First-principles data

We ran LDA on a vanadium substitutional on Cd (next to 3 S and 1 Te) in MgCd₂STe₂ (space group No. 156) (1/8 substitution) (remark: doubtful: it includes the strain energy of another functional's geometry) and found that its substitution energy is 1.52 eV.
When a Pt substitutional on Au (Pt_Au) (next to 4 Al, 1 Au and 5 Mn) in Mn₂Au₃Al (space group No. 99) (1/12 substitution) is calculated with r2SCAN, the substitution energy is -1.14 eV.
When Si substituting for In (6-fold site) in Ni3AgIn2 (space group P-6m2) (1 in 12) is calculated with r2SCAN, the substitution energy is -0.29 eV.
We ran LDA on a Sn substitutional on Si (Sn_Si) in Bi₂Si₂O₇ (space group No. 12) (1/6 substitution) (remark: doubtful: it includes the strain energy of another functional's geometry) and found that its substitution energy is 4.98 eV.
We ran mBEEF on a Ca substitutional on Ni (Ca_Ni) in nickel(II) oxide (NiO) (space group No. 166) (1/14 substitution) (remark: doubtful: it includes the strain energy of another functional's geometry) and found that its substitution energy is -3.31 eV.
When Cr substituting for Ge in Cu2ZnGeTe4 (space group I-4) (1 in 4) is calculated with r2SCAN, the substitution energy is 0.08 eV.
When Hf substituting for Pd in delafossite PdCoO2 (space group R-3m) (1 in 7) is calculated with r²SCAN+SOC, the substitution energy is -3.76 eV.
We ran PBEsol on a Sb substitutional on Se (Sb_Se) (next to 1 Cd and 3 Hg) in Cd₂HgSSe₂ (space group No. 156) (1/8 substitution) and found that its substitution energy is 1.36 eV.
We ran vdW-DF-C09 on a Rh substitutional on Ir (Rh_Ir) in CuNiIrS₄ (space group No. 74) (1/4 substitution) (remark: doubtful: it includes the strain energy of another functional's geometry) and found that its substitution energy is -0.39 eV.
We ran r2SCAN on a Hg substitutional on Ga (Hg_Ga) (10-fold site) in ScPdGa₄ (space group No. 11) (1/16 substitution) and found that its substitution energy is 0.53 eV.
We ran PBEsol on C substituting for H in a sheet of LuHCl (1 in 8) and found that its substitution energy is 2.09 eV.
We ran PBEsol on Sr substituting for Rb in RbAuC2 (space group P4/mmm) (1 in 8) and found that its substitution energy is -0.81 eV.
When a Rh substitutional on Co (Rh_Co) in Nb₃Co (space group No. 223) (1/8 substitution) is calculated with HSE06, the substitution energy is -2.02 eV.
When a F substitutional on O (F_O) in Nb₆O (space group No. 12) (1/4 substitution) is calculated with SevenNet-0 (machine-learned potential), the substitution energy is 1.09 eV.
When an As substitutional on B (As_B) in wurtzite boron nitride (1/36 substitution) is calculated with LDA (remark: doubtful: it includes the strain energy of another functional's geometry), the substitution energy is 12.21 eV.
When a S substitutional on Se (S_Se) (next to 5 Ag and 1 Te) in Ag₄TeSe₅ (space group No. 87) (1/15 substitution) is calculated with mBEEF (remark: doubtful: it includes the strain energy of another functional's geometry), the substitution energy is 0.03 eV.
When Ga substituting for Si (next to 2 Ge and 2 Si) in Si2GeSn (space group I212121) (1 in 16) is calculated with HSE06 (remark: doubtful: it includes the strain energy of another functional's geometry), the substitution energy is 0.26 eV.
When an As substitutional on Si (As_Si) in SnGe₅Si₂ (space group No. 38) (1/8 substitution) is calculated with OFR2 (remark: doubtful: it includes the strain energy of another functional's geometry), the substitution energy is 0.30 eV.
When an Al substitutional on Zn (Al_Zn) (site 5 of 5) in Mg₂Zn₅S₆Se (space group No. 160) (1/15 substitution) is calculated with HSE06 (remark: doubtful: it includes the strain energy of another functional's geometry), the substitution energy is 1.49 eV.
When a Sb substitutional on Te (Sb_Te) (site 4 of 4) in HgZn₃Te₄ (space group No. 1) (1/16 substitution) is calculated with PET-OMAD-S (machine-learned potential), the substitution energy is 1.01 eV.
When a Re substitutional on Ir (Re_Ir) in A15 Ti₃Ir (space group No. 223) (1/8 substitution) is calculated with PET-MAD-S 1.6 (machine-learned potential), the substitution energy is 1.83 eV.
When Al substituting for V in tetragonal zircon BiVO4 (space group I41/amd) (1 in 6) is calculated with MS2 (remark: doubtful: it includes the strain energy of another functional's geometry), the substitution energy is 3.11 eV.
We ran r2SCAN on Ga substituting for Sn in La9ScSn2 (space group P4/mmm) (1 in 4) and found that its substitution energy is 0.94 eV.
We ran PBEsol on a Sr substitutional on Ta (Sr_Ta) in ditantalum nitride (Ta₂N) (space group No. 162) (1/18 substitution) and found that its substitution energy is 3.42 eV.
We ran rVV10 on an I substitutional on S (I_S) in orthorhombic silicon disulfide (1/24 substitution) and found that its substitution energy is 1.90 eV.
When a Sc substitutional on Ta (Sc_Ta) in TaPd (space group No. 129) (1/16 substitution) is calculated with PET-MAD-S 1.6 (machine-learned potential), the substitution energy is -0.42 eV.
We ran PBEsol on a Bi substitutional on Nb (Bi_Nb) in cubic double perovskite strontium aluminum niobate (1/4 substitution) and found that its substitution energy is 7.77 eV.
We ran r2SCAN on a Mo substitutional on Nb (Mo_Nb) in cubic triniobium tin (1/24 substitution) and found that its substitution energy is 0.13 eV.
We ran TM on Al substituting for Ga in Au2Ga2Sn (space group P63/mmc) (1 in 12) (remark: doubtful: it includes the strain energy of another functional's geometry) and found that its substitution energy is -0.14 eV.
We ran r2SCAN on a Zn substitutional on Si (Zn_Si) in Ir₂Si (space group No. 62) (1/8 substitution) and found that its substitution energy is 1.39 eV.
We ran r2SCAN on a Sr substitutional on K (Sr_K) in KTlCl₂ (space group No. 123) (1/8 substitution) and found that its substitution energy is 0.01 eV.
We ran optB86b-vdW on a Cd substitutional on Tl (Cd_Tl) in RbTlI₂ (space group No. 160) (1/7 substitution) (remark: doubtful: it includes the strain energy of another functional's geometry) and found that its substitution energy is 1.37 eV.